- alpha-Al2O3, defect pair of a C dopant on an Al site and a Si dopant on an Al site, charge +1, spin 1/2, about C3 symmetry, nucleus: O with 1 C at 1.39 Å and 3 Al at 1.97 to 2.17 Å, 1.39 Å from the atom with the most spin, mean of 3 alike: r2SCAN on HSE06 geometries electric quadrupole interaction constant eQV_zz/h of O-17 -9.05 MHz, Voronoi spin population of the atom 0.064 electrons
- hafnon (HfSiO4), defect pair of a N dopant on an O site and a P dopant on a Si site, charge -1, spin 1/2, about C1 symmetry, nucleus: O with 1 Si at 1.61 Å and 2 Hf at 2.17 to 2.18 Å, 2.17 Å from the atom with the most spin: PBEsol on HSE06 geometries (remark: this charge is never the stable one; not a gapped ground state in this method; the sign means little, as η is near 1) electric quadrupole interaction constant eQV_zz/h of O-17 2.48 MHz
- ferroelectric orthorhombic HfO2, defect pair of a Ti dopant on a Hf site and an O self-interstitial, charge +1, spin 1/2, about C1 symmetry, nucleus: O with 1 Ti at 1.99 Å and 2 Hf at 2.09 to 2.12 Å, 3.34 Å from the atom with the most spin: r2SCAN on HSE06 geometries (remark: this charge is never the stable one; the electron may be partly the host's own) electric quadrupole interaction constant eQV_zz/h of O-17 -2.31 MHz, Voronoi spin population of the atom 0.027 electrons